{"compound": "amorphous InGaZnO4 generated with a cooling rate of 3 K/ps", "system": "O atom (bonded to 1 In, 1 Ga and 1 Zn at 1.83 to 2.10 Å), sample 4, generated by quenching, no defect introduced", "method": "r2SCAN with semicore states", "remark": "such values missed their lab check; a learned potential made the glass", "nuclear quadrupole coupling constant C_Q of ¹⁷O [MHz]": 3.48}